{"formula": "polar orthorhombic (Pca21) HfO2 with Nd on 6.25% of the cation sites and compensating vacancies on 1.56% of the O sites", "case": "(001) film at -2% biaxial strain, one quasi-random Hf30Nd2O63 cell", "xc": "r2SCAN+rVV10", "ECN of Nd": 6.4, "average length of bonds to Nd [Å]": 2.331, "ECN of Hf": 6.7, "average length of bonds to Hf [Å]": 2.114, "ECN of O": 3.4, "average length of bonds to O [Å]": 2.118}
{"formula": "Nd-doped tetragonal (P42/nmc) HfO₂ with Nd on 18.8% of cation sites and compensating vacancies on 4.69% of O sites", "case": "stress-free, one quasi-random Hf26Nd6O61 cell", "xc": "r2SCAN+rVV10", "remark": "the tetragonal cell is distorted, and is tetragonal only on average; nearer to cubic than to tetragonal", "ECN of Nd": 7.4, "average length of bonds to Nd [Å]": 2.405, "ECN of Hf": 6.5, "average length of bonds to Hf [Å]": 2.132, "ECN of O": 3.3, "average length of bonds to O [Å]": 2.158}